Calculated properties

LiSrScF<sub>6</sub> (C2) / r2SCAN / net magnetic moment μ 0.0 μB/atom
Ni<sub>3</sub>Pt<sub>3</sub>GeSi<sub>2</sub> (P-62m) / r2SCAN / formation energy -0.5 eV per atom
RbLa3Au2O6 (R-3m) / HSE06 / calculated energy gap 4.0 eV
Cs<sub>2</sub>AgAuC<sub>4</sub> (I4/mmm) / HSE06 / formation energy 0.3 eV per atom
Ni2ZrTe2 (P-4m2), no spin / r2SCAN / mean atomic volume 22 Å3/atom
MgCo2O3 (P-3m1) / r2SCAN+U / maximum local moment m<sub>max</sub> 2.60 μ_B / saturation magnetisation μ_0M_s 0.00 T / E(lowest non-FM order) − E(FM) -37 meV per magnetic atom
CdThV<sub>2</sub>O<sub>8</sub> (I-4m2) / HSE06 / calculated lowest direct bandgap 4.62 eV
scandium niobate (P-1) / r2SCAN / formation energy -3.4 eV per atom
Y2MgFeO6 (P21/c) / PBE / maximum local moment m<sub>max</sub> 1.61 μ_B / saturation magnetisation μ_0M_s 0.21 T / absolute DOS spin polarization at E<sub>F</sub> 100 % / E(lowest non-FM order) − E(FM) 5 meV per magnetic atom
IrCu<sub>3</sub>H<sub>6</sub> (R-3m) / DD-r2SCANH with spin-orbit coupling / calculated energy gap 2.0 eV
elpasolite Cs2NaBiF6 (Fm-3m, no. 225) / r2SCAN / K<sub>0</sub> 37 GPa
ordered V<sub>7</sub>Se<sub>1.5</sub>S<sub>16.5</sub> (P1) / r2SCAN+rVV10 / mean atomic volume 20 Å3/atom